Simulation summary

According to DFT (PBEsol), a (11-20)-oriented Si3Ge2Sn surface (P3m1) (slab thickness 6.0 Å, H-passivated) has an E_surf with the bulk solid and H2 molecules as reference states of 0.216 J/m².